Calculated properties

Compound, Space group, Functional, Crystal density [g cm⁻³], Cohesive energy E_c [eV/atom]
Ag2GaBO4, "Pmn21, #31", DFT-r2SCAN, 6.65, 4.74